Relaxed structures from a DFT study of a C dangling bond (backed by three C) near the interface of SiO2 on diamond(111)

They can include metastable forms and reference structures, such as a clean host or a free molecule. Learned potentials proposed many of the starting structures, and made any amorphous part.

A periodic cell (C200H3O66Si24, charge -1), relaxed in HSE06:
293
Lattice="10.0686 0 0 1.2586 10.8996 0 0.5318 0.5294 20.6019" pbc="T T T"
C 0.135 0.13 0.715
C 2.665 0.128 0.732
C 5.168 0.112 0.681
C 7.688 0.124 0.707
C 1.385 2.322 0.724
C 3.907 2.314 0.692
C 6.431 2.305 0.697
C 8.966 2.314 0.743
C 2.63 4.503 0.739
C 5.165 4.494 0.717
C 7.703 4.478 0.707
C 10.201 4.484 0.748
C 8.934 6.634 0.748
C 1.371 6.65 0.696
C 3.895 6.685 0.745
C 6.422 6.675 0.729
C 7.675 8.832 0.725
C 10.196 8.833 0.691
C 2.658 8.852 0.704
C 5.166 8.845 0.757
C 2.651 1.585 1.228
C 5.168 1.577 1.182
C 7.692 1.578 1.229
C 10.208 1.582 1.234
C 1.357 3.781 1.244
C 3.905 3.767 1.228
C 6.428 3.761 1.217
C 8.978 3.776 1.241
C 2.636 5.948 1.226
C 7.678 5.928 1.228
C 10.197 5.897 1.24
C 1.391 8.114 1.2
C 3.908 8.13 1.248
C 6.419 8.121 1.249
C 8.937 8.107 1.231
C 2.653 10.301 1.246
C 5.173 10.295 1.234
C 7.685 10.295 1.234
C 10.202 10.293 1.204
C 5.162 5.945 1.255
C 5.167 1.579 2.747
C 2.653 1.584 2.769
C 7.684 1.577 2.765
C 10.206 1.58 2.771
C 1.397 3.756 2.782
C 3.908 3.76 2.768
C 6.426 3.757 2.763
C 8.936 3.756 2.778
C 2.64 5.944 2.769
C 5.164 5.94 2.781
C 7.679 5.931 2.77
C 10.202 5.945 2.778
C 1.39 8.118 2.756
C 3.902 8.124 2.778
C 6.428 8.117 2.778
C 8.943 8.117 2.769
C 2.652 10.301 2.775
C 5.173 10.305 2.771
C 7.684 10.299 2.768
C 10.202 10.294 2.755
C 8.944 0.85 3.273
C 1.394 0.855 3.283
C 3.912 0.857 3.277
C 6.425 0.853 3.273
C 2.651 3.034 3.291
C 5.167 3.031 3.272
C 7.682 3.03 3.285
C 10.201 3.033 3.287
C 1.389 5.213 3.289
C 3.903 5.214 3.281
C 6.423 5.21 3.283
C 8.942 5.211 3.284
C 2.646 7.394 3.281
C 5.164 7.395 3.288
C 7.684 7.389 3.282
C 10.203 7.393 3.284
C 1.391 9.57 3.273
C 3.91 9.576 3.286
C 6.427 9.574 3.284
C 8.944 9.571 3.276
C 8.942 0.85 4.812
C 1.393 0.854 4.818
C 3.911 0.857 4.818
C 6.424 0.853 4.814
C 2.654 3.032 4.825
C 5.166 3.03 4.816
C 7.679 3.029 4.819
C 10.201 3.03 4.82
C 1.393 5.214 4.822
C 3.905 5.212 4.817
C 6.424 5.21 4.818
C 8.941 5.213 4.816
C 2.647 7.393 4.817
C 5.166 7.393 4.82
C 7.686 7.391 4.817
C 10.204 7.396 4.819
C 1.391 9.572 4.812
C 3.91 9.576 4.82
C 6.428 9.574 4.817
C 8.945 9.573 4.815
C 1.392 2.306 5.333
C 3.909 2.307 5.338
C 6.423 2.303 5.332
C 8.94 2.301 5.328
C 2.651 4.487 5.336
C 5.164 4.484 5.328
C 7.682 4.485 5.327
C 10.202 4.486 5.328
C 1.393 6.668 5.333
C 3.906 6.664 5.33
C 6.425 6.666 5.328
C 8.944 6.665 5.328
C 2.648 8.847 5.326
C 5.169 8.847 5.328
C 7.686 8.847 5.326
C 10.204 8.846 5.331
C 3.91 11.03 5.33
C 6.427 11.028 5.329
C 8.942 11.025 5.327
C 11.459 11.025 5.325
C 1.391 2.305 6.869
C 3.906 2.307 6.88
C 6.422 2.302 6.87
C 8.94 2.301 6.864
C 2.651 4.488 6.874
C 5.165 4.484 6.866
C 7.683 4.485 6.857
C 10.202 4.486 6.859
C 1.395 6.667 6.87
C 3.908 6.664 6.866
C 6.428 6.667 6.862
C 8.945 6.665 6.861
C 2.65 8.847 6.861
C 5.17 8.848 6.86
C 7.688 8.849 6.861
C 10.206 8.845 6.868
C 3.908 11.029 6.866
C 6.426 11.028 6.866
C 8.941 11.025 6.868
C 11.459 11.025 6.861
C 2.644 1.581 7.391
C 5.164 1.579 7.387
C 7.68 1.574 7.387
C 10.2 1.576 7.378
C 1.391 3.761 7.375
C 3.906 3.762 7.394
C 6.424 3.759 7.37
C 8.941 3.756 7.363
C 2.65 5.941 7.391
C 5.171 5.936 7.376
C 7.682 5.94 7.371
C 10.206 5.939 7.374
C 1.398 8.117 7.388
C 3.908 8.119 7.364
C 6.435 8.126 7.373
C 8.946 8.118 7.369
C 2.647 10.301 7.372
C 5.17 10.301 7.372
C 7.682 10.301 7.382
C 10.203 10.298 7.378
C 2.64 1.58 8.941
C 5.159 1.58 8.927
C 7.68 1.576 8.937
C 10.196 1.577 8.918
C 1.388 3.761 8.905
C 3.905 3.763 8.946
C 6.427 3.76 8.898
C 8.942 3.764 8.886
C 2.649 5.942 8.944
C 5.178 5.941 8.913
C 7.692 5.935 8.906
C 10.199 5.934 8.907
C 1.401 8.114 8.94
C 3.914 8.13 8.886
C 6.439 8.126 8.912
C 8.948 8.115 8.896
C 2.655 10.294 8.904
C 5.159 10.297 8.901
C 7.682 10.3 8.928
C 10.201 10.295 8.915
C 1.386 0.843 9.445
C 3.89 0.848 9.43
C 8.936 0.85 9.438
C 5.163 3.033 9.435
C 7.697 3.035 9.411
C 10.186 3.035 9.405
C 1.38 5.215 9.442
C 3.914 5.22 9.448
C 6.44 5.214 9.431
C 8.944 5.209 9.389
C 5.185 7.412 9.381
C 7.692 7.382 9.426
C 10.208 7.379 9.428
C 1.4 9.564 9.431
C 3.91 9.572 9.387
C 6.416 9.576 9.442
C 8.943 9.571 9.419
C 6.418 0.853 9.457
C 2.64 3.036 9.457
C 2.67 7.403 9.453
H 8.943 5.2 10.473
H 3.91 9.565 10.47
O 3.83 0.825 10.828
O 8.92 0.842 10.838
O 5.163 3.029 10.841
O 7.748 3.056 10.806
O 10.132 3.054 10.799
O 7.713 7.337 10.837
O 10.21 7.333 10.833
O 5.232 7.477 10.754
O 1.436 9.538 10.839
O 8.945 9.571 10.823
O 1.393 0.806 10.865
O 6.398 0.854 10.877
O 2.622 3.043 10.87
O 1.325 5.221 10.858
O 3.936 5.239 10.865
O 6.489 5.209 10.854
O 2.725 7.456 10.878
O 6.369 9.578 10.864
Si 1.319 3.743 11.508
Si 6.466 3.716 11.48
Si 4.038 6.728 11.479
Si 8.967 8.109 11.481
Si 11.421 10.994 11.517
Si 6.356 11.051 11.535
O 4.472 6.82 13.006
O 6.557 3.579 13.059
O 1.074 3.667 13.079
O 9.027 8.254 13.063
O 11.328 10.916 13.109
O 6.195 11.097 13.137
O 7.176 6.808 14.076
Si 5.557 6.564 14.183
Si 5.863 3.617 14.519
Si 8.488 7.717 14.481
O 4.784 2.411 14.638
Si 0.831 3.339 14.641
O 5.179 5.063 14.645
Si 4.89 0.782 14.666
Si 11.484 11.15 14.704
O 0.735 1.747 14.895
O 9.506 3.919 15.223
O 9.748 6.962 15.185
O 6.331 0.545 15.319
O 2.113 4.025 15.339
O 5.136 7.606 15.305
O 2.535 10.153 15.299
O 8.179 8.954 15.489
O 10.098 10.852 15.49
O 4.996 10.963 15.561
O 6.989 3.604 15.657
Si 8.618 10.434 16.017
Si 8.346 4.127 16.343
Si 3.746 10.271 16.365
O 3.213 6.251 16.497
Si 2.366 4.886 16.685
Si 9.848 6.477 16.745
Si 4.41 7.315 16.703
O 8.414 5.685 16.851
O 10.96 5.369 17.118
O 3.97 8.822 17.059
O 8.428 10.605 17.617
O 8.452 3.275 17.695
O 3.079 3.847 17.692
O 5.502 6.669 17.702
O 10.265 7.75 17.671
O 3.291 11.132 17.658
Si 8.259 10.771 19.217
Si 8.306 3.514 19.277
Si 3.148 3.632 19.283
Si 5.662 6.532 19.289
Si 10.63 7.833 19.261
Si 3.212 10.896 19.253
O 3.249 0.644 19.935
O 5.689 0.581 19.859
O 8.231 0.643 19.9
O 0.665 0.662 19.916
O 6.977 2.827 19.892
O 1.898 2.859 19.913
O 4.433 2.864 19.884
O 5.691 5.046 19.899
O 8.255 5.003 19.888
O 3.146 5.081 19.945
O 1.885 7.156 19.872
O 6.932 7.264 19.923
O 8.168 9.331 19.921
O 10.707 9.338 19.867
O 3.246 9.403 19.886
O 9.555 2.821 19.959
O 9.409 7.118 19.966
O 4.42 7.283 19.954
H 5.697 9.37 20.276

A periodic cell (C400H7O132Si48, charge +1), relaxed in HSE06:
587
Lattice="11.3272 10.8996 0 -8.8101 10.8996 0 0.5318 0.5294 20.6019" pbc="T T T"
C -1.108 2.307 0.745
C 1.39 2.316 0.725
C -2.375 4.477 0.709
C 2.638 4.502 0.742
C -3.647 6.677 0.726
C 1.373 6.657 0.699
C 3.894 6.686 0.743
C 6.415 6.679 0.724
C -2.393 8.834 0.722
C 0.127 8.835 0.691
C 7.672 8.833 0.72
C 2.658 8.852 0.702
C -8.674 11.028 0.71
C -6.145 11.025 0.728
C -3.641 11.01 0.678
C -1.123 11.021 0.701
C 1.395 11.023 0.71
C 3.92 11.025 0.727
C 6.425 11.009 0.677
C 8.944 11.021 0.702
C -4.9 13.212 0.692
C -2.382 13.204 0.697
C 0.157 13.197 0.74
C 2.642 13.208 0.72
C 5.166 13.212 0.693
C 7.685 13.203 0.697
C -3.646 15.398 0.71
C -1.12 15.387 0.702
C 3.9 15.411 0.738
C 6.422 15.398 0.71
C 0.108 17.542 0.745
C 2.643 17.557 0.691
C 5.159 17.588 0.741
C 1.386 19.735 0.69
C 3.919 19.753 0.699
C 0.131 4.483 0.77
C -1.139 6.642 0.751
C -4.902 8.845 0.753
C 5.163 8.845 0.753
C 1.389 15.384 1.021
C 0.139 1.579 1.235
C 3.91 3.766 1.227
C -2.394 5.93 1.23
C 2.638 5.949 1.229
C -6.159 8.131 1.245
C -3.65 8.122 1.247
C -1.133 8.111 1.231
C 1.392 8.118 1.202
C 3.907 8.13 1.247
C 6.416 8.122 1.246
C -7.416 10.3 1.244
C -4.895 10.294 1.232
C -2.384 10.295 1.232
C 0.133 10.293 1.204
C 2.653 10.3 1.246
C 5.171 10.295 1.232
C 7.683 10.294 1.232
C 10.202 10.293 1.203
C -6.156 12.481 1.227
C -3.642 12.475 1.185
C -1.121 12.475 1.229
C 1.398 12.476 1.238
C 3.911 12.483 1.229
C 6.425 12.474 1.184
C 8.946 12.474 1.229
C -2.385 14.66 1.217
C 0.141 14.662 1.239
C 2.641 14.667 1.244
C 5.166 14.666 1.228
C 7.681 14.659 1.216
C -1.139 16.832 1.231
C 1.386 16.827 1.238
C 3.899 16.851 1.23
C 0.126 19.01 1.231
C 2.65 19.017 1.201
C -1.119 3.76 1.261
C 1.384 3.765 1.264
C 0.128 5.927 1.26
C 5.16 5.946 1.254
C 6.421 16.846 1.254
C -3.643 12.477 2.747
C 6.425 12.476 2.747
C 0.137 1.578 2.771
C -1.13 3.758 2.784
C 1.393 3.758 2.787
C -2.391 5.933 2.772
C 0.133 5.94 2.784
C 2.641 5.945 2.771
C 5.163 5.941 2.781
C -6.165 8.125 2.777
C -3.641 8.118 2.777
C -1.126 8.118 2.769
C 1.391 8.119 2.757
C 3.901 8.124 2.778
C 6.425 8.118 2.777
C -7.417 10.3 2.773
C -4.896 10.305 2.769
C -2.384 10.299 2.767
C 0.133 10.293 2.755
C 2.651 10.299 2.775
C 5.171 10.305 2.769
C 7.683 10.298 2.767
C 10.201 10.294 2.754
C -6.157 12.482 2.768
C -1.126 12.474 2.765
C 1.396 12.474 2.775
C 3.91 12.481 2.769
C 8.941 12.475 2.764
C -4.901 14.66 2.767
C -2.387 14.659 2.763
C 0.135 14.661 2.823
C 2.645 14.661 2.827
C 5.168 14.661 2.768
C 7.681 14.658 2.762
C -1.136 16.834 2.774
C 1.391 16.833 2.823
C 3.903 16.846 2.773
C 6.423 16.841 2.78
C 0.13 19.018 2.768
C 2.651 19.019 2.756
C 0.132 3.03 3.292
C 2.652 3.033 3.288
C -3.647 5.21 3.285
C -1.129 5.211 3.29
C 1.391 5.214 3.294
C 3.904 5.214 3.282
C -4.904 7.396 3.288
C -2.386 7.39 3.283
C 0.134 7.394 3.282
C 2.646 7.395 3.283
C 5.164 7.395 3.288
C -6.158 9.576 3.286
C -3.642 9.574 3.284
C -1.125 9.571 3.277
C 1.39 9.57 3.274
C 3.91 9.576 3.287
C 6.426 9.574 3.284
C 8.944 9.572 3.277
C 0.133 11.747 3.276
C 10.201 11.748 3.274
C -7.416 11.753 3.283
C -4.899 11.755 3.277
C -2.386 11.752 3.274
C 2.653 11.753 3.286
C 5.17 11.755 3.278
C 7.683 11.752 3.273
C -3.644 13.929 3.273
C -1.133 13.927 3.281
C 1.391 13.927 3.305
C 3.915 13.93 3.287
C 6.425 13.929 3.273
C 8.939 13.929 3.282
C -2.39 16.11 3.287
C 0.126 16.113 3.301
C 2.652 16.116 3.306
C 5.163 16.114 3.284
C -1.128 18.29 3.284
C 1.392 18.299 3.28
C 3.905 18.296 3.284
C 2.649 20.471 3.273
C 0.132 3.03 4.823
C 2.652 3.032 4.824
C -3.645 5.211 4.819
C -1.128 5.213 4.82
C 1.392 5.214 4.825
C 3.905 5.212 4.819
C -4.902 7.394 4.82
C -2.383 7.391 4.818
C 0.135 7.394 4.819
C 2.647 7.393 4.819
C 5.165 7.393 4.821
C -6.159 9.576 4.819
C -3.641 9.575 4.817
C -1.124 9.572 4.816
C 1.39 9.571 4.813
C 3.909 9.575 4.82
C 6.426 9.575 4.817
C 8.944 9.573 4.815
C 0.131 11.748 4.815
C 10.2 11.749 4.812
C -7.417 11.753 4.818
C -4.9 11.756 4.818
C -2.386 11.752 4.814
C 2.651 11.752 4.821
C 5.169 11.755 4.818
C 7.682 11.752 4.813
C -3.645 13.929 4.816
C -1.128 13.93 4.824
C 1.39 13.927 4.838
C 3.909 13.933 4.83
C 6.424 13.929 4.816
C 8.939 13.929 4.817
C -2.388 16.111 4.821
C 0.128 16.113 4.834
C 2.653 16.115 4.839
C 5.165 16.112 4.82
C -1.126 18.292 4.819
C 1.393 18.293 4.824
C 3.907 18.294 4.82
C 2.649 20.471 4.812
C -1.129 2.301 5.329
C 1.392 2.305 5.333
C -2.387 4.485 5.327
C 0.133 4.485 5.33
C 2.65 4.487 5.337
C -3.644 6.666 5.329
C -1.125 6.666 5.329
C 1.393 6.668 5.335
C 3.906 6.664 5.331
C 6.424 6.667 5.33
C -4.9 8.848 5.329
C -2.383 8.847 5.327
C 0.135 8.845 5.33
C 2.648 8.847 5.327
C 5.169 8.847 5.329
C 7.686 8.848 5.327
C -6.159 11.029 5.33
C -3.642 11.028 5.329
C -1.128 11.024 5.329
C 1.39 11.024 5.327
C 3.91 11.028 5.332
C 6.427 11.028 5.329
C 8.942 11.025 5.327
C -4.902 13.206 5.336
C -2.388 13.202 5.33
C 0.128 13.199 5.334
C 2.651 13.203 5.339
C 5.168 13.206 5.337
C 7.682 13.203 5.33
C -3.647 15.383 5.33
C -1.131 15.384 5.332
C 1.391 15.385 5.337
C 3.911 15.387 5.341
C 6.423 15.383 5.329
C 0.132 17.567 5.333
C 2.653 17.57 5.339
C 5.166 17.564 5.332
C 1.394 19.747 5.329
C 3.907 19.747 5.327
C 2.649 21.925 5.325
C -1.13 2.301 6.865
C 1.39 2.305 6.869
C -2.386 4.485 6.858
C 0.133 4.486 6.86
C 2.65 4.488 6.875
C -3.641 6.668 6.863
C -1.124 6.665 6.861
C 1.394 6.667 6.871
C 3.908 6.664 6.867
C 6.427 6.668 6.864
C -4.898 8.848 6.86
C -2.381 8.848 6.861
C 0.137 8.844 6.868
C 2.649 8.846 6.862
C 5.17 8.848 6.861
C 7.687 8.849 6.862
C -6.161 11.028 6.866
C -3.643 11.027 6.865
C -1.128 11.024 6.87
C 1.39 11.024 6.863
C 3.908 11.028 6.868
C 6.425 11.028 6.866
C 8.941 11.024 6.868
C -4.905 13.207 6.878
C -2.387 13.202 6.87
C 0.128 13.2 6.87
C 2.649 13.204 6.874
C 5.164 13.207 6.88
C 7.681 13.202 6.869
C -3.646 15.384 6.867
C -1.129 15.385 6.862
C 1.391 15.386 6.867
C 3.91 15.387 6.879
C 6.423 15.384 6.867
C 0.134 17.565 6.866
C 2.653 17.568 6.875
C 5.167 17.564 6.868
C 1.396 19.744 6.868
C 3.908 19.747 6.862
C 2.649 21.924 6.861
C 0.131 1.575 7.378
C -1.128 3.756 7.363
C 1.391 3.76 7.375
C -2.386 5.94 7.371
C 0.137 5.939 7.374
C 2.649 5.941 7.391
C 5.17 5.936 7.377
C -6.161 8.119 7.365
C -3.634 8.126 7.374
C -1.123 8.117 7.369
C 1.398 8.117 7.388
C 3.907 8.118 7.365
C 6.434 8.126 7.375
C -7.422 10.302 7.372
C -4.899 10.301 7.371
C -2.387 10.3 7.382
C 0.134 10.297 7.378
C 2.647 10.301 7.373
C 5.17 10.301 7.372
C 7.682 10.301 7.382
C 10.202 10.298 7.377
C -6.166 12.48 7.391
C -3.646 12.478 7.386
C -1.131 12.473 7.389
C 1.389 12.474 7.381
C 3.904 12.479 7.393
C 6.423 12.478 7.386
C 8.938 12.474 7.386
C -4.905 14.661 7.394
C -2.387 14.658 7.372
C 0.13 14.655 7.367
C 2.651 14.66 7.378
C 5.165 14.661 7.395
C 7.683 14.658 7.37
C -1.129 16.84 7.374
C 1.396 16.84 7.378
C 3.909 16.842 7.394
C 6.43 16.836 7.376
C 0.136 19.018 7.37
C 2.657 19.018 7.389
C 0.128 1.577 8.917
C -1.127 3.764 8.886
C 1.387 3.76 8.904
C -2.376 5.935 8.906
C 0.13 5.934 8.907
C 2.649 5.942 8.943
C 5.177 5.941 8.913
C -6.155 8.13 8.887
C -3.63 8.126 8.912
C -1.121 8.114 8.895
C 1.4 8.113 8.94
C 3.913 8.13 8.887
C 6.438 8.126 8.913
C -7.414 10.294 8.903
C -4.91 10.297 8.9
C -2.387 10.3 8.928
C 0.132 10.295 8.915
C 2.655 10.293 8.905
C 5.159 10.297 8.901
C 7.681 10.3 8.927
C 10.201 10.295 8.914
C -6.17 12.479 8.94
C -3.651 12.479 8.926
C -1.131 12.475 8.938
C 1.386 12.476 8.919
C 3.899 12.479 8.942
C 6.418 12.479 8.926
C 8.939 12.476 8.936
C -4.906 14.662 8.945
C -2.384 14.659 8.899
C 0.131 14.664 8.889
C 2.646 14.66 8.907
C 5.164 14.662 8.947
C 7.686 14.659 8.898
C -1.118 16.835 8.908
C 1.388 16.834 8.91
C 3.908 16.842 8.944
C 6.436 16.841 8.913
C 0.137 19.015 8.897
C 2.659 19.014 8.941
C 0.117 3.034 9.405
C -3.628 5.215 9.43
C -1.124 5.208 9.388
C 1.38 5.214 9.441
C 3.914 5.219 9.447
C -4.883 7.412 9.382
C -2.377 7.382 9.427
C 0.139 7.379 9.428
C 5.185 7.412 9.382
C -6.159 9.572 9.386
C -3.653 9.576 9.442
C -1.126 9.57 9.419
C 1.4 9.563 9.432
C 3.91 9.571 9.387
C 6.416 9.576 9.442
C 8.943 9.571 9.419
C -7.424 11.743 9.445
C -4.92 11.748 9.429
C 0.126 11.749 9.438
C 2.644 11.742 9.446
C 5.149 11.748 9.43
C 10.195 11.75 9.437
C -3.648 13.932 9.435
C -1.114 13.934 9.414
C 1.375 13.933 9.408
C 6.423 13.932 9.435
C 8.956 13.935 9.412
C -2.371 16.114 9.431
C 0.134 16.109 9.391
C 2.639 16.114 9.444
C 5.174 16.119 9.448
C -1.119 18.282 9.428
C 1.398 18.279 9.429
C 2.659 20.464 9.432
C 2.64 3.035 9.456
C 2.67 7.402 9.454
C -2.393 11.752 9.457
C 7.676 11.753 9.457
C 3.9 13.934 9.458
C 3.929 18.303 9.454
H -1.126 5.199 10.473
H -6.159 9.566 10.47
H 3.91 9.565 10.47
H 0.131 16.1 10.475
O 0.063 3.053 10.797
O -3.581 5.21 10.85
O -2.355 7.338 10.835
O 0.142 7.332 10.83
O -4.837 7.477 10.754
O 5.231 7.476 10.754
O 1.436 9.537 10.837
O -1.123 9.571 10.821
O 8.945 9.572 10.82
O -4.98 11.725 10.825
O 0.11 11.742 10.836
O 5.088 11.725 10.826
O 10.178 11.742 10.835
O -3.647 13.929 10.84
O 6.422 13.929 10.839
O -1.064 13.956 10.807
O 1.322 13.953 10.799
O 9.006 13.956 10.805
O -1.096 18.238 10.836
O 1.4 18.233 10.831
O 2.694 20.438 10.837
O 2.622 3.042 10.867
O 1.325 5.22 10.856
O 3.936 5.237 10.861
O 2.724 7.455 10.876
O -3.7 9.577 10.861
O 6.369 9.578 10.862
O -7.417 11.706 10.862
O 2.652 11.706 10.863
O -2.412 11.753 10.874
O 7.657 11.754 10.873
O 3.882 13.942 10.868
O -2.322 16.11 10.851
O 2.584 16.12 10.857
O 5.194 16.138 10.862
O 3.983 18.355 10.876
Si 1.32 3.742 11.505
Si 4.036 6.726 11.478
Si -1.1 8.109 11.48
Si 1.352 10.994 11.516
Si -3.713 11.05 11.534
Si 6.356 11.051 11.534
Si -2.347 14.618 11.48
Si 2.58 14.641 11.506
Si 7.724 14.618 11.479
Si 5.295 17.627 11.479
Si 0.158 19.011 11.48
Si 2.611 21.896 11.515
O 4.474 6.803 13.005
O 5.731 17.708 13.005
O 1.076 3.665 13.077
O -1.039 8.255 13.062
O 1.259 10.921 13.107
O 11.326 10.92 13.107
O -3.872 11.098 13.136
O 6.195 11.1 13.136
O -2.259 14.494 13.061
O 7.809 14.493 13.06
O 2.335 14.564 13.077
O 0.22 19.156 13.062
O -2.888 6.8 14.081
O -1.63 17.7 14.082
Si -4.508 6.563 14.177
Si 5.559 6.562 14.179
Si -1.578 7.714 14.475
Si -2.954 14.519 14.519
Si 7.117 14.522 14.518
Si -0.322 18.616 14.473
Si 0.834 3.335 14.634
O -4.029 13.313 14.642
O 6.04 13.315 14.643
Si 2.094 14.231 14.632
O 5.185 5.069 14.675
Si 1.415 11.149 14.699
Si 11.484 11.151 14.698
Si -3.922 11.684 14.66
Si 6.147 11.686 14.66
O 6.438 15.97 14.669
O 0.738 1.747 14.904
O 1.996 12.645 14.905
O -0.552 3.925 15.231
O -0.318 6.951 15.182
O 0.71 14.827 15.23
O 0.94 17.848 15.177
O 2.111 4.031 15.338
O -4.929 7.62 15.291
O 5.138 7.62 15.293
O 2.53 10.148 15.3
O -2.485 11.442 15.324
O 7.582 11.44 15.324
O 3.373 14.926 15.335
O 3.787 21.047 15.299
O -1.88 8.945 15.495
O 8.191 8.943 15.497
O 0.031 10.856 15.493
O 10.1 10.855 15.492
O -5.074 10.968 15.561
O 4.993 10.973 15.562
O -1.82 14.492 15.659
O 8.245 14.5 15.66
Si -1.45 10.431 16.003
Si 8.62 10.432 16.003
Si -1.724 4.124 16.33
Si -0.464 15.021 16.324
Si -6.323 10.274 16.351
Si 3.747 10.274 16.351
O 3.217 6.262 16.507
O 4.475 17.162 16.5
Si 2.372 4.896 16.67
Si -0.217 6.469 16.733
Si 4.414 7.329 16.685
Si 3.632 15.798 16.661
Si 1.04 17.365 16.725
Si 5.674 18.23 16.682
O -1.645 5.673 16.871
O -0.385 16.569 16.871
O 0.905 5.378 17.149
O -6.097 8.829 17.064
O 3.978 8.832 17.066
O 2.165 16.278 17.143
O -1.633 10.603 17.614
O 8.433 10.597 17.614
O -1.62 3.265 17.691
O 3.089 3.856 17.688
O -4.568 6.677 17.695
O 5.507 6.68 17.694
O 0.19 7.751 17.669
O -6.782 11.134 17.653
O 3.286 11.136 17.653
O -0.352 14.165 17.689
O 4.344 14.759 17.687
O 1.446 18.645 17.667
Si 0.556 7.855 19.242
Si -1.81 10.768 19.202
Si 8.257 10.771 19.202
Si -6.857 10.895 19.237
Si 3.209 10.888 19.236
Si 1.813 18.759 19.234
Si -1.783 3.497 19.259
Si 3.171 3.622 19.264
Si 5.659 6.541 19.272
Si -0.527 14.393 19.252
Si 4.433 14.521 19.257
Si 6.924 17.441 19.272
O 0.668 0.667 19.914
O 1.897 2.888 19.918
O -1.796 4.991 19.894
O 1.862 7.14 19.879
O -3.134 7.26 19.923
O 6.938 7.255 19.923
O -1.89 9.329 19.92
O 0.642 9.345 19.869
O 8.18 9.327 19.919
O 3.24 9.402 19.887
O -5.567 11.546 19.932
O -3.117 11.478 19.858
O 6.946 11.473 19.858
O 9.486 11.545 19.897
O -0.581 11.551 19.897
O 1.929 11.574 19.916
O 4.495 11.554 19.932
O -1.84 13.728 19.895
O 8.225 13.724 19.894
O -4.368 13.76 19.884
O 3.15 13.8 19.921
O 5.696 13.76 19.885
O -0.521 15.889 19.896
O -3.114 15.951 19.895
O 6.941 15.951 19.895
O 3.112 18.029 19.881
O 1.901 20.239 19.869
O 4.496 20.299 19.885
O -0.512 2.847 19.962
O 3.127 5.071 19.951
O -0.639 7.1 19.971
O 4.418 7.279 19.954
O 0.752 13.757 19.965
O 4.37 15.969 19.955
O 0.625 17.992 19.972
O 5.672 18.172 19.954
H 0.664 5.01 20.288
H -4.37 9.372 20.27
H 5.694 9.371 20.27
